{"compound": "F* + H2* → H* + HF* on Mo(321)", "method": "harmonic transition-state theory on optB88-vdW//rev-vdW-DF2", "remark": "the same calculation in rev-vdW-DF2 missed its lab check on barriers", "log10 of the forward rate constant in s⁻¹ at 200 °C, per site at unit coverages": -2.2, "log10 of the forward rate constant in s⁻¹ at 300 °C, per site at unit coverages": 0.4, "log10 of the forward rate constant in s⁻¹ at 400 °C, per site at unit coverages": 2.3, "lg(k_rev/s⁻¹) at 300 °C, site-normalised, unit coverages": 9.8}
{"compound": "the reaction CH3C(C)CHC* → CH2C(C)CHC* + H* on Ru(0001)", "method": "harmonic transition-state theory on optB88-vdW//rev-vdW-DF2", "remark": "the same calculation in rev-vdW-DF2 missed its lab check on barriers", "log₁₀ of the forward rate constant k_f (s⁻¹) at 200 °C": 4.9, "log₁₀ of the forward rate constant k_f (s⁻¹) at 300 °C": 6.3, "log₁₀ of the forward rate constant k_f (s⁻¹) at 400 °C": 7.2, "lg(k_rev/s⁻¹) at 300 °C, site-normalised, unit coverages": 5.9}